hybrid DFT (HSE06) predicts that the (100) surface of GaAl4AsSb4 (space group Imm2) (4.3 Å film) has a mean distance to the nearest neighbour of 2.532 Å, a distance between the film's outermost nuclei of 2.945 Å and a shortest distance between two atoms of 2.400 Å.
DFT-PBEsol gives orthorhombic YFeO3 (100) (space group No. 62) (8.3 Å thick film) a mean distance to the nearest neighbour of 1.955 Å, a distance between the film's outermost nuclei of 7.305 Å and a shortest distance between two atoms of 1.833 Å.